First-principles data

With ωB97X-D3(BJ), we obtain for gaseous ZrCl3Br (name: bromotrichlorozirconium) a distance from the zirconium centre to a ligand chlorine atom of 2.311 Å, an internuclear separation R(Zr–Br) of 2.458 Å, a Br–Zr–Cl valence angle of 110 degrees and a bond angle ∠(Cl–Zr–Cl) of 109 degrees.
Calculations on the He + I system (two neutral atoms in free space) (lowest-energy state found, with respect to the isolated atoms) with scalar-relativistic CCSD(T) (remark: not checked against measurements) yield an E$_{int}$ at R = 2.4 Å of 0.241 eV, an E$_{int}$ at R = 2.6 Å of 0.111 eV, an E$_{int}$ at R = 2.8 Å of 0.045 eV and an E$_{int}$ at R = 3 Å of 0.014 eV.
With PBE0-D3(BJ)//ωB97X-D3(BJ), we obtain for the gas-phase DEA reaction TiBr$_{4}$ + e⁻ → TiBr$_{3}$ + Br⁻ (remark: not checked against measurements) a 0 K thermochemical limit for the reaction of -0.11 eV.
Calculations on O atom elimination from RuO$_{3}$F upon gas-phase electron capture to leave the RuO$_{2}$F⁻ anion with CCSD(T)//ωB97X-D3(BJ) (remark: not checked against measurements; some of this molecule's thresholds have a large triples correction) yield a 0 K thermochemical limit for the reaction of 0.15 eV.
With rev-vdW-DF2, we obtain for dissociation of adsorbed Co(NO) into Co* and NO* on Co/Si-terminated CoSi(100) (remark: this method puts whole depositions too far uphill) a reaction energy with each species adsorbed separately of 0.57 eV.
With ωB97M-V//ωB97X-D3(BJ), we obtain for gaseous Mo(CO)5(OH2) (name: aquapentacarbonylmolybdenum) a Mo 4d character of the vertically ionized orbital of 66 %, an O 2p character of the vertically ionized orbital of 20 %, a C 2p character of the vertically ionized orbital of 12 % and a √⟨r²⟩ of the orbital emptied upon vertical ionization of 1.8 Å.
Calculations on a surface N atom (bonded to 2 Si, and to Al of the adsorbate; 0.4 Å below the adsorbate-free surface's top heavy atom; one of 3 alike) beside reacted AlMe3 (split into Al (on N) and 3 × CH3 (on Si)) on clean (0001) surface of β-Si$_{3}$N$_{4}$ (surface coverage 0.67 nm⁻²) with r2SCAN on r2SCAN+rVV10 geometries (remark: the surface is metastable, as it has a lower form; other products may be lower) yield an atoms-in-molecules (AIM) charge on N in the ground state of -2.30 e and a Bader charge on N in the core-hole state, including the charge of the hole of -1.72 e.
Calculations on W deposition on an W(110) substrate by thermal ALD with sequential exposures to WOCl$_{4}$ and then O$_{2}$ (doses: 10 Pa for 2 s then 100 Pa for 10 s, with 5 s purges) with a mean-field microkinetic model on RPBE//rev-vdW-DF2 (worse than guessing on published processes) (remark: this model missed its lab check; saturation is unsure, as dense layers rebuild the surface; no growth of W, with solid WO3 favoured; that may be false, as this functional puts deposition too far uphill) yield a net W GPC at 100 °C of 0.00 atoms/nm², a net W GPC at 200 °C of 0.00 atoms/nm² and a net W GPC at 400 °C of 0.00 atoms/nm².
Calculations on Co on Si's site in 4H-SiC in P63mc (4H polytype, charge -2, spin 3/2, on the hexagonal site of Si, about C3v symmetry) with DD-PBE0 on HSE06 geometries yield a spin population summed over all C atoms of 0.42 electrons, a spin population summed over all Co atoms of 2.36 electrons and a spin population summed over all Si atoms of 0.22 electrons.
Calculations on a struck Si lattice atom in ordered Si$_{0.5}$Ge$_{0.5}$ in #216 (11.9 eV transferred to an atom coordinated to 4 Ge, single event, 144 atoms per cell, 0 K, initial momentum along [-1 1 0.2], 43° off the direction to a bonded atom, Si lying 3.9 Å downrange at a lateral offset of 0.5 Å) with r2SCAN molecular dynamics yield a PKA displacement at t = 415.93 fs of 4.69 Å and a PKA displacement at t = 619.63 fs of 4.82 Å.
Calculations on diamond-cubic Si (Fd-3m) with 3.12% of its atoms replaced by C (1.5×10²¹ cm⁻³) (regularly spaced neutral dopants, constrained to the pristine r2SCAN cell) with r2SCAN yield an average linear lattice expansion if the cell were free to relax of -1.244 % and a dopant-induced linear strain normalized to dopant density of -8.03 Å3.
Calculations on Mg substituting for Al at the 180° domain wall on (21$\bar{3}$0) in wurtzite AlN (IDB* model, kink interval 2½ cells, step mechanism: kink motion, charge: -1, wall area per defect: 123 Å²) with r2SCAN on r2SCAN+rVV10 geometries (remark: not checked against measurements; uncorrected for its images' field, which can attract the wall) yield an activation energy for the domain wall to step through the defect (easier direction) of 1.219 eV, a domain-wall step barrier through the defect, harder direction of 1.227 eV, an overall activation energy for the domain wall to cross the defect, easier direction of 1.583 eV and a maximum cumulative energy rise as the domain wall passes the defect, harder direction of 1.616 eV.
Calculations on the gas-phase dissociative ionization e⁻ + AlF3(thf) → AlF3⁺ + THF + 2 e⁻ (thf: tetrahydrofuran) with ωB97M-V//ωB97X-D3(BJ) (remark: not checked against measurements) yield a 0 K thermochemical limit for the reaction of 15.83 eV.
Calculations on chemical (antisite) disorder in Pd-Al compound PdAl in #198 (LRO parameter 0.00, ordered = 1, random = 0) with r2SCAN on PBEsol geometries (remark: the lattice partly rebuilt itself on relaxing; a cell changed shape, which a film might not allow) yield an approximate relative contribution of aluminum to the PDOS at E$_{F}$ of 17 % and an approximate relative contribution of palladium to the PDOS at E$_{F}$ of 83 %.
Calculations on gaseous GeCl3(OEt)⁻ (doublet, anion of: trichloro(ethoxy)germane) with ωB97X-D3(BJ) yield a highest Hirshfeld spin population among the chlorine atoms of 0.23 and a Hirshfeld (stockholder) spin population on the OCH₂CH₃ ligand of 0.04.
Calculations on an In atom (bonded to 6 O; to 5 O without the defect; 3.42 Å from the defect) at an O vacancy holding one H (charge +1; as H on metal; the missing O was bonded to 4 In; nearest metals In at 2.0 Å, In at 2.3 Å, In at 2.4 Å, In at 2.4 Å and In at 3.4 Å) in a-In–Ga–Zn–O with cation ratio In:Ga:Zn = 3:1:2 with LAK on r2SCAN geometries (remark: such values missed their lab check, which had only other elements; a learned potential made the glass; the structure isn't a minimum in HSE06; includes a lasting rearrangement of the glass; the sign means little, as η is near 1) yield a ¹¹⁵In quadrupolar coupling constant C_Q of -215 MHz.
With PBEsol, we obtain for interstitial carbon at an asymmetric 64° grain boundary in hexagonal close-packed ruthenium, boundary planes (8 $\bar{9}$ 1 12)/(3 2 $\bar{5}$ $\bar{1}$8) (number 89 of 106 candidate sites, most stable first, ranked by a machine-learned force field, solute areal density 0.8 nm⁻²) (remark: not checked against measurements) an impurity segregation energy from the most stable site in the ruthenium bulk (negative if the impurity is bound) of 0.46 eV.
Calculations on HfO$_{2}$ (Pca2₁) doped with Ce at 6.25% of the cation sublattice (single-domain (111) epitaxial film at -2% in-plane biaxial strain, single Hf$_{30}$Ce$_{2}$O$_{64}$ SQS, 1 ∥ long axis, 3 ∥ polarization defined relative to the fluorite phase) with LDA (remark: not checked against measurements) yield a d$_{33}$,f along the film normal of -2.74 pm/V.
Calculations on the reaction in water with reactants H$_{2}$SO$_{4}$ and In(OH)$_{2}$(PH$_{2}$)(H$_{2}$O) and products S(O)$_{2}$(OH)(OIn(OH)$_{2}$(H$_{2}$O)) and PH$_{3}$ (purely implicit solvation in pure water, undissociated molecules at 1 M) with ωB97M-V/C-PCM//B3LYP-D4 (remark: checked against only a few measurements) yield a Δ$_{r}$G(25 °C) of -38.2 kJ mol⁻¹.
With HSE06//r2SCAN+rVV10, we obtain for fluorinated α-Al$_{2}$O$_{3}$(0001), with 15.3 bridging F per nm², after replacing 1.5 O per nm² by 2 F each (cell area 1.37 nm²) (remark: a rebuilt layer, which a real surface needn't reach) a modification-induced vacuum level shift, measured against the potential deep inside the slab of 0.96 eV.
Calculations on CH$_{2}$CHC(ads) → CHCHC(ads) + H(ads) on Si-terminated Mo$_{3}$Si(110) with optB88-vdW//rev-vdW-DF2 (remark: the same calculation in rev-vdW-DF2 missed its lab check) yield a reaction barrier measured from the adsorbed reactant of 0.86 eV.
With PBEsol, we obtain for Sn-doped SrTiO$_{3}$ perovskite (5 Sn replacing Ti per 8 f.u.) (single SQS cell clamped at its stress-free shape and volume, P1 space group, pseudocubic setting with a ≤ b ≤ c, one domain, T = 0 K) (remark: the same calculation in r2SCAN+rVV10 missed its lab check; the cell is polar, so this may be a frozen ferroelectric's response; omits the quantum motion that keeps real SrTiO3 non-polar) an average static dielectric constant of 30.5, a static κ along the a axis of 31.6, a zero-frequency dielectric constant for E ∥ b of 31.9 and a c-axis static κ of 28.0.
Calculations on a surface O atom (bonded to H and 2 La, and to Hf of the adsorbate; 0.1 Å above the adsorbate-free surface's top heavy atom) beside the adsorbed product of the step O-H* + Hf(NMe2)4 → O-Hf(NMe2)3* + HNMe2 on hydroxyl-terminated hexagonal La$_{2}$O$_{3}$(0001) with a surface OH density of 10.0 nm⁻² (surface coverage 0.83 nm⁻²) with r2SCAN on r2SCAN+rVV10 geometries (remark: one of several forms of this termination; the surface is metastable, as it has a lower form; the product may have lower forms) yield an atoms-in-molecules (AIM) charge on O in the ground state of -1.33 e.
With PBE0-D3(BJ) on r2SCAN+rVV10 geometries, we obtain for one CH4 molecule in amorphous SiN:H network in which H makes up 20% of the atoms (Si$_{44}$N$_{62}$H$_{26}$ cell) (at the critical doorway of a single cell, a ring made of 6 Si and 6 N, centred 1.58 Å from the nearest atom in the unperturbed glass structure, closest approach (H–H) of 1.75 Å) (remark: not checked against measurements; the glass is a bond-switching model) a permeation barrier (highest point on the lowest-barrier path through the glass, relative to the free gas) of 4.07 eV and a percolation barrier for diffusion through the glass, measured from the deepest site of 3.71 eV.
With transition-state theory on rev-vdW-DF2//r2SCAN+rVV10, we obtain for the reaction O-H* + Ru(tmm)(CO)3 → O-Ru(CO)3(tmm·H)* (Ru(tmm)(CO)3 = tricarbonyl(trimethylenemethane)ruthenium) at a full inhibitor layer of butylphosphonic acid (bound by BuPO3H2 + OH* → PC4H10O3* + H2O; 1.4 per nm²), less one molecule per cell, on amorphous WO$_{3}$ with an OH density of 4.1 nm⁻², as a model of native W oxide (surface cell area 1.46 nm², p = 10 Pa) (remark: not checked against measurements; from a constrained structure, not a true saddle; one patch of a glass that a learned potential made; with estimated vibrations) an Arrhenius activation energy referenced to the adsorbed state at 250 °C of 0.65 eV, a common logarithm of the forward reaction rate coefficient (per second, from the adsorbed state) at 250 °C of 6.7, a common logarithm of the rate coefficient for the reverse process (per second) at 250 °C of 2.7 and a log10 of the site-normalized forward reaction rate in s⁻¹ at 250 °C, treating the reaction as irreversible of -1.7.
With LAK on r2SCAN+rVV10 geometries, we obtain for 2H-WSe$_{2}$ (P63/mmc) substitutionally doped with tantalum to 3.2×10²⁰ cm⁻³ (2% of the tungsten sites) (bulk layered structure, periodically repeated neutral impurities, r2SCAN+rVV10 lattice of the pure host, spin-orbit coupling not included) (remark: not checked against measurements) an energy of the conduction valley at 0.25 of the way from K to H relative to the band edge (undoped host) of 0.260 eV, a change on doping in the energy of the conduction valley at 0.25 of the way from K to H relative to the band edge of -0.002 eV, a depth of the valence valley at K below the valence band edge (undoped host) of 0.223 eV and a change on doping in the depth of the valence valley at K below the valence band edge of -0.019 eV.
Calculations on layered hexagonal phase of GaN with a scandium cation fraction of 50%, constrained to stay flat (Ga$_{24}$Sc$_{24}$N$_{48}$ SQS supercell, one configuration, coherent with wurtzite (0001) at -1% biaxial strain) with r2SCAN+rVV10 yield a mean net Bader charge of Ga of 1.67 e, a mean net Bader charge of Sc of 1.87 e and a mean net Bader charge of N of -1.77 e.
Calculations on LiLuSn in P63mc (r2SCAN structure) with HSE06 (remark: this method found a gap on its coarse mesh, which may be false) yield a Sharvin conductance per unit area through the (0001) plane of 0.112 ×10¹⁵ S/m², a Sharvin conductance per unit area through the (10$\bar{1}$0) plane of 0.134 ×10¹⁵ S/m², a Sharvin conductance per unit area through the (11$\bar{2}$0) plane of 0.135 ×10¹⁵ S/m² and a Sharvin conductance per unit area through the (10$\bar{1}$1) plane of 0.127 ×10¹⁵ S/m².
Calculations on a Cl atom (bonded to Si, and to Ta of the surface) of intact adsorbed SiMe3Cl on clean, distorted cubic TaN(100) surface (surface coverage 0.65 nm⁻²) with r2SCAN ΔSCF on r2SCAN+rVV10 geometries (remark: not checked against measurements; the thin slab distorts; the surface is metastable, as it has a lower form; the slab is probably too thin, so it may be 0.4 eV off; at best metastable, as a reacted form is lower) yield an initial-state part of the Cl 2p3/2 shift (relative to Cl bonded to Si in gaseous SiMe3Cl, after adding the adsorbate-free surface's work function) of 1.52 eV.
Calculations on the Zr-Sn compound ZrSn$_{2}$ in #70 (crystal structure from r²SCAN, cell edges a, b, c in order of increasing length) with HSE06 yield a product of bulk resistivity and electron mean free path for current along a, with constant mean free path of 16.5 ×10⁻¹⁶ Ω m², a product of bulk resistivity and electron mean free path for current along b, with constant mean free path of 19.0 ×10⁻¹⁶ Ω m², a ρ₀λ product along c (constant mean free path approximation) of 19.7 ×10⁻¹⁶ Ω m² and a product of bulk resistivity and electron mean free path ρ$_{0λ}$ (constant λ, conductivity averaged over directions) of 18.3 ×10⁻¹⁶ Ω m².
Calculations on the reaction RuO4 → RuO3* + O* at a full inhibitor layer of hexafluoroacetylacetone (enol) (bound by Hhfac → C5HO2F6* + ½ H2; 2.7 per nm²), less one molecule per cell, on pristine Cu(111) (surface cell area 1.48 nm², p = 10 Pa) with transition-state theory on rev-vdW-DF2//r2SCAN+rVV10 (remark: not checked against measurements; an unconfirmed saddle; the inhibitors move aside, over an unknown barrier; the product can fall back, so it assumes a further step that takes 1 s; with estimated vibrations) yield a lg(r$_{net}$ / s⁻¹) per site, competing pathways excluded, T = 150 °C of -6.0, a lg(r$_{net}$ / s⁻¹) per site, competing pathways excluded, T = 250 °C of -4.7 and a lg(r$_{net}$ / s⁻¹) per site, competing pathways excluded, T = 350 °C of -3.8.
With ωB97M-V//ωB97X-D3(BJ), we obtain for gaseous SiMe(OEt) (name: ethoxo(methyl)silicon) (remark: not checked against measurements; more diffuse functions might bind the anion more; the ion is at best metastable) an EA (adiabatic) of -0.01 eV and an anion vertical detachment energy of 0.12 eV.